crystal & space group & case & method & result \\
\hline
Pd3Pt2NiSi3 & Pm & - & GGA-PBEsol & lattice parameter a 6.292 Å; lattice constant b 3.511 Å; c-axis length 6.344 Å; ρ 11.60 g cm⁻³; mean nearest-neighbour (NN) spacing 2.386 Å; conventional-cell β 119.5 ° \\
BaSrZn2O2S2 & Amm2, no. 38 & -0.75% biaxial strain in the (001) plane & GGA-PBEsol & lattice parameter a 5.907 Å; lattice constant b 3.823 Å; c-axis length 12.64 Å; ρ 5.256 g cm⁻³; mean nearest-neighbour (NN) spacing 2.241 Å; minimum distance from O to its nearest neighbors 1.966 Å \\